Simulation summary

hexagonal LaPdSb (P6$_{3}$mc) by r2SCAN+rVV10 -> mean Bader basin volume (La) 22.4 Å³, mean Bader basin volume (Pd) 23.5 Å³, mean Bader basin volume (Sb) 29.5 Å³
monoclinic Ni$_{2}$Pt$_{6}$Al (C2/m) by r2SCAN meta-GGA -> mean Bader basin volume (Ni) 10.1 Å³, mean Bader basin volume (Pt) 17.1 Å³, mean Bader basin volume (Al) 4.8 Å³
monoclinic Hf$_{3}$Pd$_{2}$Ga$_{4}$ (C2/m) by r2SCAN meta-GGA -> mean Bader basin volume (Hf) 14.9 Å³, mean Bader basin volume (Pd) 20.1 Å³, mean Bader basin volume (Ga) 17.0 Å³
antiperovskite K$_{3}$OBr by r2SCAN+rVV10 -> mean Bader basin volume (K) 22.3 Å³, mean Bader basin volume (O) 20.8 Å³, mean Bader basin volume (Br) 49.0 Å³